| crystal | symmetry | case | theory | result |
|---|---|---|---|---|
| monoclinic HfO2 | P21/c | Sc on Hf's site next to Sn on Hf's site, charge 0, spin 1/2, about C1 symmetry, nucleus: Hf with 7 O at 2.03 to 2.21 Å, 2.14 Å from the atom with the most spin | HSE06 | spin density integrated over the atom's Voronoi cell -0.013 electrons; N$_s$↑ − N$_s$↓ in the atom's PAW sphere -0.001 electrons; p-orbital spin population in the atom's PAW sphere -0.001 electrons; d-projected spin magnetization within the atom's PAW sphere -0.013 electrons |
| 4H-SiC | - | complex of antisite C on the Si sublattice and vanadium substituting for Si, 4H polytype, charge 0, spin 1/2, on the quasi-cubic site of Si and the quasi-cubic site of Si, about C1 symmetry, nucleus: Si with 4 C at 1.87 to 1.89 Å, 3.15 Å from the atom with the most spin | PBEsol on HSE06 geometries | spin density integrated over the atom's Voronoi cell 0.011 electrons |